First-principles data

Compound  Theory  Remark  Hopping diffusion barrier in the easiest direction [eV]
a single Ru adatom on Cu(100) with Pt in a quarter of its top layer  r2SCAN+rVV10  not checked against measurements; the adatom is metastable, as it's lower once it enters or rearranges the surface; the added element's arrangement is assumed  0.772
isolated Pd_ad on pseudomorphic Pd_2ML/Ru(0001)  GGA-PBEsol  not checked against measurements; the added element's arrangement is assumed  0.114